Simulation summary

Q: What does RPBE give for O diffusion along the coincidence interface of Ir(111) with bcc Ta(110) (6:5 surface unit cells, twist angle 19.5°, in-plane strain in Ta of 0.8% and -1.3%) (remark: the same calculation in r2SCAN missed its lab check; an idealized interface; metastable, as the host can rebuild around the defect)?
A: The energy of the substitutional O above the most stable state of O there is 0.25 eV.

Q: What does DFT (r2SCAN) give for grain-boundary diffusion of O along the (11-21)[1-100] symmetric tilt boundary of hcp Ti (remark: this method missed its lab check)?
A: The energy of the substitutional O above the most stable state of O there is 2.30 eV and the energy of the interstitial O above the most stable state of O there is 0.00 eV.

Task: estimate the DFT (PBEsol) result for O diffusion along the coincidence interface of Cu(111) with N-terminated wurtzite AlN(000-1) (surface cell ratio 13:9, misorientation 13.9°, ε1 = -2.2% and ε2 = -2.2% in AlN) (remark: the same calculation in r2SCAN missed its lab check; an idealized interface; the cell's two interfaces act on each other across the thin layer).
Answer: energy of the substitutional O above the most stable state of O there 0.34 eV